DFT results

ScGa2N3 [Cmc21] by PBEsol (remark: doubtful: the cell and its end members may not have kept one structure) => alloy formation enthalpy from the P63mc parent compounds GaN and ScN 96.51 meV/atom
Sc2GaN3 [Cmc2_1] by PET-OMAD-S (machine-learned potential) (remark: doubtful: the cell and its end members may not have kept one structure) => alloy formation enthalpy from the P63mc parent compounds GaN and ScN 109.3 meV/atom